DFT results

HSE06 run on CuZn2AlS4 (I-42m) finished: calculated lowest direct bandgap = 3.02 eV, density = 3.76 g/cm3, energy above the lowest-energy combination of other phases = 1 meV atom⁻¹
HSE06+D3 run on HgBeS₂ (I4̄2d) finished: atomic volume = 18.4 Å3/atom